According to r2SCAN meta-GGA, Ag$_3$Sr$_2$Zn$_5$ in Ibam has an interband ε$_2$ at 0.5 eV of 113, an interband ε$_2$ at 0.75 eV of 63, an interband ε$_2$ at 1 eV of 42, an interband ε$_2$ at 1.25 eV of 31, an interband ε$_2$ at 1.5 eV of 22 and an interband ε$_2$ at 2 eV of 11.
According to r2SCAN meta-GGA, AgIn$_4$Sn in Fddd has a plasma frequency of 7.09 eV, a Fermi-surface rms average of v$_F$ of 10.7 ×10⁵ m/s, a ρλ of 11.0 ×10⁻¹⁶ Ω m², a lowest plasma frequency ω$_p$ of 6.80 eV, a maximum plasma frequency of 7.29 eV and a resistivity scaling figure of merit ρλ for the best axis of 10.5 ×10⁻¹⁶ Ω m².